With WC, we obtain for Ga2AlB3P6 [P3m1] a calculated band gap of 0.00 eV.